Computed values

Compound; Space group; System; Method; Strain component in the direction normal to (0001) [%]
ScMg2Se3F; #187; biaxial ε_∥ = -1.5%, (0001) plane; PBEsol; 0.905
ZnSiN2; #156; biaxial ε_∥ = +1.5%, (0001) plane; PBEsol; -0.670
indium gallium nitride (InGaN2); #160; biaxial ε_∥ = -2.4%, (0001) plane; PBE; 1.251
BaHfNi4Al6 intermetallic; #191; biaxial ε_∥ = +1.2%, (0001) plane; PBEsol; -0.845
Ge3Si3N8; #174; biaxial ε_∥ = +1.5%, (0001) plane; PBE; -0.560
indium gallium arsenide (In2GaAs3); #186; biaxial ε_∥ = +0.5%, (0001) plane; PBE; -0.221
In3Al3N5P; #156; biaxial ε_∥ = -0.75%, (0001) plane; r2SCAN; 0.461
tungsten molybdenum telluride (WMoTe4); #187; biaxial ε_∥ = -1%, (0001) plane; rev-vdW-DF2; 0.498